When Mg2Al4Si5O18 (space group Cccm) (at 600 K) is calculated with r²SCAN, the phonon thermal conductivity is 3.7 W/m-K, the isotopically pure lattice thermal conductivity is 3.7 W/m-K, the lattice contribution to the thermal conductivity with 100 nm grains is 2.9 W/m-K, the lattice thermal diffusivity is 1.4 mm²/s, the isochoric heat capacity per unit volume is 2.64 MJ/(m³ K) and the heat-capacity-weighted mean anharmonic linewidth relative to frequency (%) is 3.2. When Mg3SeS2 (space group Cc) (at 300 K) is calculated with r²SCAN, the phonon thermal conductivity is 13 W/m-K, the isotopically pure lattice thermal conductivity is 14 W/m-K, the lattice contribution to the thermal conductivity with 100 nm grains is 6.9 W/m-K, the lattice thermal diffusivity is 8.7 mm²/s, the isochoric heat capacity per unit volume is 1.55 MJ/(m³ K) and the heat-capacity-weighted mean anharmonic linewidth relative to frequency (%) is 0.69.